Q: What does r2SCAN+rVV10 give for the etch step (*O)2SiF2 + H2S(g) → (*O)SiF2(SH) + *OH (H2S breaking the Si-O back bond; once the site has reacted with 1 HF) on amorphous SiO2 with a surface OH density of 4.1 nm⁻² (at the Si that starts bonded to F at 1.57, F at 1.58, O at 1.60 and O at 1.61 Å, whose 1.61 Å bond breaks, 1.45 nm² cell) (remark: this method missed its lab check on barriers; one patch of a glass that a learned potential made; one site of one small amorphous model; the surface is metastable, as it has a lower form)?
A: The Ea (from the adsorbed state) is 1.66 eV, the E(TS) − E(separated reactants) is 1.26 eV and the reverse barrier height is 0.97 eV.

Task: estimate the HSE06-D3(BJ)//r2SCAN+rVV10 result for the reaction SiH3Cl(g) → SiH3* + Cl* (dissociative adsorption) at two top atoms that surface each other across a trough (bare Si and bare Si) on Si(110) surface with all other surface sites capped by H (1.25 nm² cell) (remark: r2SCAN+rVV10 missed its lab check on barriers).
Answer: Ea from the adsorbed state 0.47 eV, apparent activation energy (TS relative to the separated reactants) 0.09 eV, activation energy of the reverse reaction 2.62 eV and overall activation energy, largest rise from any state to a later one 0.47 eV